Computed values

According to r2SCAN, Hf on amorphous HfO2 (remark: a learned potential made the glass) has a Φm of the separated electrode of 3.56 eV and an unrelaxed work of separation of 3.94 J/m².
According to r2SCAN, the Hf3Be–zirconia interface (remark: a learned potential made the glass) has a Φm of the separated electrode of 3.68 eV and an unrelaxed work of separation of 4.40 J/m².